First-principles data

[PBEsol on HSE06 geometries] a-SiO2/a-InGaZnO4 stack, Ga vacancy with added H (charge -2; 3.0 Å into the amorphous InGaZnO4 from the interface; nearest its centre are H at 0.7 Å, O at 1.4 Å and O at 1.5 Å) in a stack (remark: atoms' shifts narrowly missed their lab check; one small model of the interface; includes a wider rearrangement of the stack): initial-state O 1s BE with the defect minus that without it, for one atom 2.8 Å from the defect center = -0.62 eV, initial-state Ga 2p BE with the defect minus that without it, for one atom 2.8 Å from the defect center = -0.51 eV, initial-state O 1s BE with the defect minus that without it, for one atom 2.9 Å from the defect center = -0.82 eV, initial-state In 3d core-level shift (CLS) in binding energy due to the defect for a single atom at 3.2 Å from its centre (lower in value of 2 inequivalent sites there) = -0.61 eV, defect-induced chemical shift of the indium 3d binding energy (initial state, one atom, higher-valued of 2 environments at 3.2 Å from the defect centre) = -0.12 eV, initial-state O 1s core-level shift (CLS) in binding energy due to the defect for a single atom at 3.2 Å from its centre (lower in value of 2 inequivalent sites there) = -0.36 eV
[PBEsol on HSE06 geometries] SiO2 on (110)-oriented Si, Si dangling bond (backed by two O and one Si) with added OH (charge 0; 1.6 Å into the amorphous SiO2 from the interface; nearest its centre are O at 0.5 Å, H at 1.0 Å and Si at 1.3 Å) in a stack (remark: atoms' shifts narrowly missed their lab check; one small model of the interface): initial-state O 1s core-level shift (CLS) in binding energy due to the defect for a single atom at 4.0 Å from its centre (lower in value of 2 inequivalent sites there) = -0.04 eV, defect-induced chemical shift of the oxygen 1s binding energy (initial state, one atom, higher-valued of 2 environments at 4.0 Å from the defect centre) = 0.05 eV, change in Si 2p binding energy on introducing the defect (initial-state model, 3-atom average at 4.0 Å from the defect centre) = 0.01 eV, initial-state O 1s BE with the defect minus that without it, for one atom 4.1 Å from the defect center = 0.01 eV, initial-state Si 2p BE with the defect minus that without it, for one atom 4.1 Å from the defect center = 0.11 eV